We ran r²SCAN on r²SCAN+rVV10 geometries on a surface Ru atom (bonded to 3 H and 9 Ru, and to Si of the adsorbate; 0.3 Å above the adsorbate-free surface's top heavy atom; one of 2 alike) beside reacted SiH2(NHtBu)2 (turned into C8H23N2Si (with H from the slab, on Ru)) on Ru(0001)-(1×1)-H with H in all fcc hollows (coverage = 0.63/nm2) (remark: other products may be lower) and found that its ground-state q_Bader(Ru) is -0.03 e and its Ru Bader charge (core-hole state, incl. hole charge) is -0.31 e.